When an O atom (bonded to 2 In and 2 Ga; 2.79 Å from the defect) at an O vacancy (charge +2; the missing O was bonded to 1 In, 1 Ga and 1 Zn; nearest metals Ga at 2.3 Å, In at 2.5 Å, Zn at 2.7 Å, Ga at 2.7 Å and Ga at 3.2 Å) in amorphous InGaZnO$_{4}$ is calculated with HSE06 on r²SCAN geometries (remark: such values missed their lab check; a learned potential made the glass), the ¹⁷O NMR quadrupolar coupling parameter C_Q is -3.46 MHz.